Calculated properties

aluminum nitride (AlN), vacancy–vacancy complex (VAl–VN), charge -1, spin 1/2, about Cs symmetry, nucleus: Al with 3 N at 1.84 to 1.85 Å, with the most spin, mean of 2 alike by HSE06 (remark: the isotropic part lacks core polarization) → isotropic ²⁷Al hyperfine coupling a 108 MHz, axial ²⁷Al hyperfine coupling b (A∥ = a + 2b) 16.5 MHz
alpha-alumina (R-3c), C at an interstitial site (C_i), charge +1, spin 1/2, about C1 symmetry, nucleus: Al with 6 O at 1.84 to 2.03 Å, 2.5 Å from the atom with the most spin by r2SCAN on HSE06 geometries (remark: this charge is never the stable one; the isotropic part lacks core polarization) → isotropic ²⁷Al hyperfine coupling a 19.2 MHz, axial ²⁷Al hyperfine coupling b (A∥ = a + 2b) 1.46 MHz